Ge(100)-(2×1), with one H on each dimer atom, reaction Ge-H* + SiH3(NiPr2) → Ge-SiH3* + HNiPr2 (ligand exchange on a hydrogen-ended surface), 1.28 nm² cell / ωB97M-V//r2SCAN+rVV10 (remark: not checked against measurements) / adsorption energy before reaction (negative if bound) -0.56 eV / reaction energy (from the separated reactants to the separated products) -0.09 eV / reaction energy (from the separated reactants to the adsorbed products, before desorption) -0.43 eV / desorption energy of the gaseous product 0.34 eV
4H-carborundum, silver at the silicon position, on the hexagonal site of Si, net spin 2 μB at charge -1 and 1 μB at charge -2 / r2SCAN (remark: the spin is unsure; such values missed their lab check) / emission width at 0 K (electron capture at charge -1) 0.32 eV / emission width at 0 K (hole capture at charge -2) 0.32 eV
non-crystalline Si₃N₄ with 4.3 surface NH₂ and 4.3 surface NH per square nanometer, reaction [C5H7O2]* + Ti(NMe2)4 → NMe2* + [C5H7O2]Ti(NMe2)3 (Ti(NMe2)4 = tetrakis(dimethylamido)titanium) at a full inhibitor layer of acetylacetone (enol) (bound by Hacac + NH2* → C5H7O2* + NH3; 3.4 per nm²), 1.16 nm² cell / optB88-vdW//r2SCAN+rVV10 (remark: not checked against measurements; from a constrained structure, not a true saddle; its edge-sharing tetrahedra may be unusually reactive; one patch of a glass that a learned potential made; the slab has a lower form) / transition-state energy (relative to the separated reactants) 4.46 eV / activation barrier (from the adsorbed state) 5.44 eV
CO₂_ad → CO_ad + O_ad on IrSi (011) (Si-terminated, axes b < a < c) / rev-vdW-DF2 / C-O distance in the transition state (breaking bond) 2.06 Å / magnitude of the transition state's imaginary frequency (rigid slab) 288 cm-1 / net Bader charge on the adsorbate in the transition state -1.32 e / zero-point correction to the forward barrier -0.05 eV
gaseous Zr(vinyl)(OMe)3⁺, doublet, cation of: trimethoxo(vinyl)zirconium / ωB97X-D3(BJ) / Zr-C distance (center to ligand) 2.499 Å / Zr-O distance (center to ligand) 1.887 Å / smallest C-Zr-O angle 102 degrees / largest C-Zr-O angle 108 degrees / smallest O-Zr-O angle 113 degrees / largest O-Zr-O angle 115 degrees
Si₃H₈* + F* -> SiH₃SiH₂SiH₂* + HF* step on the Si-terminated Mo₃Si(110) slab / harmonic transition-state theory on rev-vdW-DF2 (remark: this method missed its lab check on barriers; an adsorbate has partly split) / log10 of the backward rate constant in s⁻¹ (300 °C, per site at unit coverages) 7.2
the gas-phase dissociative electron attachment e⁻ + GaHFCl → GaHCl + F⁻ / PBE0-D3(BJ)//ωB97X-D3(BJ) (remark: not checked against measurements) / thermochemical threshold energy at 0 K 2.05 eV
Si in Fd-3m, S on Si's site at the intrinsic stacking fault on (111), charge 0 / HSE06 on r2SCAN geometries (VASP) (remark: not checked against measurements) / segregation energy (on the site nearest the fault plane, negative if bound) -0.186 eV